DFT results

[PBE0-D3(BJ)/SMD//B3LYP-D4 with no outer waters and a literature proton hydration energy] aqueous-phase deprotonation reaction [Sc(NO3)(H2O)5]²⁺ → [Sc(NO3)(OH)(H2O)4]⁺ + H⁺, ligand, in any protonation state: nitrate (remark: the same calculation in ωB97M-V/SMD missed its lab check; the method's mean absolute error on like measurements is 4.1 log units): ionisation constant pKa at 25 °C = 1.9
[ωB97M-V/C-PCM//B3LYP-D4 with no outer waters and a literature proton hydration energy] dissociation step [Mn(C2H4NO2)(H2O)4]⁺ = [Mn(C2H4NO2)(OH)(H2O)3] + H⁺ (aqueous), ligand, in any protonation state: glycinate (remark: the same calculation in ωB97M-V/SMD missed its lab check): ionisation constant pKa at 25 °C = 11.3
[r2SCAN-D4/SMD//B3LYP-D4 with no outer waters and a literature proton hydration energy] the aqueous equilibrium [Y(NO3)(H2O)7]²⁺ ⇌ [Y(NO3)(OH)(H2O)5]⁺ + H2O + H⁺, ligand, in any protonation state: nitrate (remark: the same calculation in ωB97M-V/SMD missed its lab check; the method's mean absolute error on like measurements is 4.0 log units): ionisation constant pKa at 25 °C = 6.4
[PBE0-D3(BJ)/SMD//B3LYP-D4 with no outer waters and a literature proton hydration energy] dissociation step [Ru(CH2N5)(H2O)5]⁺ = [Ru(CH2N5)(OH)(H2O)4] + H⁺ (aqueous), ligand, in any protonation state: 5-aminotetrazolate (remark: the same calculation in ωB97M-V/SMD missed its lab check; the method's mean absolute error on like measurements is 4.1 log units): ionisation constant pKa at 25 °C = 12.5
[LC-ωPBE-D3(BJ)/SMD//B3LYP-D4 with no outer waters and a literature proton hydration energy] reaction [Zr(H2PO4)(OH)(H2O)6]²⁺ ⇌ [Zr(HPO4)(OH)(H2O)4]⁺ + 2 H2O + H⁺ in aqueous solution, ligand, in any protonation state: phosphate (remark: the same calculation in ωB97M-V/SMD missed its lab check; the method's mean absolute error on like measurements is 4.1 log units): ionisation constant pKa at 25 °C = -5.6
[ωB97M-V/C-PCM//B3LYP-D4 with no outer waters and a literature proton hydration energy] the aqueous equilibrium [Mg(H3SiO4)(H2O)5]⁺ ⇌ [Mg(H3SiO4)(OH)(H2O)4] + H⁺, ligand, in any protonation state: silicate (remark: the same calculation in ωB97M-V/SMD missed its lab check): ionisation constant pKa at 25 °C = 11.4
[PBE0-D3(BJ)/SMD//B3LYP-D4 with no outer waters and a literature proton hydration energy] the aqueous equilibrium [Cd(C2H5O7P2)(H2O)4]⁻ ⇌ [Cd(C2H4O7P2)(H2O)4]²⁻ + H⁺, ligand, in any protonation state: 1-hydroxyethane-1,1-diphosphonate (remark: the same calculation in ωB97M-V/SMD missed its lab check; the method's mean absolute error on like measurements is 4.1 log units): ionisation constant pKa at 25 °C = 12.7
[PBE0-D3(BJ)/SMD//B3LYP-D4 with no outer waters and a literature proton hydration energy] dissociation of [TaOF2(OH)2(H2O)]⁻ into [TaOF2(OH)3]²⁻ and H⁺ in water (remark: the same calculation in ωB97M-V/SMD missed its lab check; the method's mean absolute error on like measurements is 4.1 log units): ionisation constant pKa at 25 °C = 12.8
[PBE0-D3(BJ)/SMD//B3LYP-D4 with 12 explicit outer waters] [Sr(SO4)(H2O)7] = [Sr(SO4)(OH)(H2O)5]⁻ + H2O + H⁺ in water, ligand, in any protonation state: sulfate (remark: the same calculation in ωB97M-V/SMD missed its lab check; the method's mean absolute error on like measurements is 2.2 log units): ionisation constant pKa at 25 °C = 12.2
[r2SCAN-D4/SMD//B3LYP-D4 with no outer waters and a literature proton hydration energy] formation of [B(H3SiO4)(OH)3]⁻ from [B(H3SiO4)(OH)2] and H2O in aqueous solution with release of H⁺, ligand, in any protonation state: silicate (remark: the same calculation in ωB97M-V/SMD missed its lab check; the method's mean absolute error on like measurements is 4.0 log units): ionisation constant pKa at 25 °C = 10.2
[r2SCAN-D4/SMD//B3LYP-D4 with no outer waters and a literature proton hydration energy] reaction [Hg(NH2OH)(H2O)5]²⁺ ⇌ [Hg(NH2OH)(OH)(H2O)2]⁺ + 2 H2O + H⁺ in aqueous solution, ligand, in any protonation state: hydroxylamine (remark: the same calculation in ωB97M-V/SMD missed its lab check; the method's mean absolute error on like measurements is 4.0 log units): ionisation constant pKa at 25 °C = -2.2
[ωB97M-V/SMD//B3LYP-D4 with no outer waters and a literature proton hydration energy] the aqueous equilibrium [Sc(C5H7O2)(H2O)5]²⁺ ⇌ [Sc(C5H7O2)(OH)(H2O)3]⁺ + H2O + H⁺, ligand, in any protonation state: acetylacetonate (remark: this method missed its lab check; the method's mean absolute error on like measurements is 4.1 log units): ionisation constant pKa at 25 °C = 0.3, standard molar Gibbs energy of reaction at 25 °C = 1.9 kJ mol⁻¹